Relaxed structures from a DFT study of the reaction O-H* + Zn(iPr)2 → O-Zn(iPr)* + C3H8 (first ligand exchange) on hydroxylated wurtzite ZnO(0001), with 5.6 bridging OH per nm²

They can include metastable forms and reference structures, such as a clean host or a free molecule. Learned potentials proposed many of the starting structures, and made any amorphous part.

A slab (C3H18O54Zn49), relaxed in r2SCAN+rVV10 with the first 54 atoms held:
124
Lattice="11.174 0 0 -5.587 9.677 0 0 0 30" pbc="T T F"
H 0.863 1.576 6
H 6.45 1.576 6
H 0.863 4.802 6
H 6.45 4.801 6
H 0.863 8.027 6
H 6.45 8.027 6
O 0.86 1.577 6.964
O 6.447 1.577 6.964
O 3.672 3.197 6.997
O 9.259 3.197 6.997
O 0.86 4.803 6.964
O 6.447 4.803 6.964
O -1.915 6.423 6.997
O 3.672 6.423 6.997
O 0.86 8.028 6.964
O 6.447 8.029 6.964
O -1.915 9.648 6.997
O 3.672 9.649 6.997
Zn 4.475 1.585 7.592
Zn 10.062 1.585 7.592
Zn 1.898 3.19 7.625
Zn 7.486 3.19 7.625
Zn -1.112 4.81 7.592
Zn 4.475 4.81 7.592
Zn -3.689 6.416 7.625
Zn 1.899 6.416 7.625
Zn -1.112 8.036 7.592
Zn 4.475 8.036 7.592
Zn -3.689 9.642 7.625
Zn 1.898 9.642 7.625
O 4.606 1.587 9.586
O 10.193 1.587 9.586
O 1.751 3.179 9.559
O 7.339 3.179 9.559
O -0.981 4.812 9.586
O 4.606 4.812 9.586
O 1.752 6.405 9.559
O 7.339 6.405 9.559
O -0.981 8.038 9.586
O 4.606 8.038 9.586
O -3.836 9.63 9.559
O 1.751 9.63 9.559
Zn 3.638 3.2 10.166
Zn 9.225 3.2 10.166
Zn -1.949 6.425 10.166
Zn 3.638 6.425 10.166
Zn -1.949 9.651 10.166
Zn 3.638 9.651 10.166
Zn 0.864 1.565 10.272
Zn 6.451 1.565 10.272
Zn 0.864 4.791 10.272
Zn 6.451 4.79 10.272
Zn 0.864 8.016 10.272
Zn 6.451 8.016 10.272
O 3.57 3.196 12.142
O 9.145 3.191 12.104
O -1.976 6.414 12.111
O 3.632 6.45 12.129
O -2.003 9.638 12.133
O 3.579 9.655 12.136
O 0.884 1.566 12.248
O 6.449 1.551 12.228
O 0.911 4.811 12.238
O 6.452 4.786 12.219
O 6.481 8.001 12.246
O 0.881 8.054 12.219
Zn -1.031 4.784 12.648
Zn 4.546 1.579 12.705
Zn 10.123 1.601 12.691
Zn 4.548 4.808 12.703
Zn -1.024 8.026 12.708
Zn 4.566 8.073 12.724
Zn 7.346 3.166 12.934
Zn 7.408 6.363 12.916
Zn 1.815 6.465 12.885
Zn -3.797 9.62 12.936
Zn 1.772 3.183 12.967
Zn 1.782 9.643 13.002
O 4.453 1.581 14.635
O 10.106 1.685 14.605
O -1.022 4.722 14.554
O 4.484 4.832 14.634
O -1.071 7.997 14.626
O 4.594 8.158 14.674
O 7.291 3.153 14.902
O 7.468 6.291 14.909
O 1.886 6.533 14.873
O 1.717 3.199 15.043
O -3.808 9.57 14.991
O 1.798 9.646 14.996
Zn 0.762 4.975 15.303
Zn 3.772 6.505 15.32
Zn -1.87 9.605 15.337
Zn 9.295 0.084 15.398
Zn 3.678 3.21 15.366
Zn 9.186 3.242 15.369
Zn -1.793 6.333 15.394
Zn 6.396 7.873 15.385
Zn 0.68 1.507 15.466
Zn 6.222 1.556 15.583
Zn 6.25 4.749 15.566
Zn 0.645 7.986 15.654
O 5.254 3.199 16.704
O -0.248 6.254 16.663
O 5.39 6.5 16.658
O -0.319 9.607 16.707
O 10.621 0.647 16.881
O -1.415 3.462 17.247
H 2.979 4.967 17.436
H -1.19 2.565 17.542
H 10.938 0.041 17.557
H 5.278 6.49 17.613
H 2.09 2.547 17.7
H 5.116 3.228 17.655
H -0.445 9.579 17.66
Zn -0.059 4.767 17.837
C 2.713 5.144 18.488
H 2.504 6.213 18.59
C 1.883 2.795 18.751
C 1.528 4.273 18.908
H 1.076 2.135 19.079
H 3.619 4.919 19.076
H 2.786 2.526 19.321
H 1.319 4.466 19.966
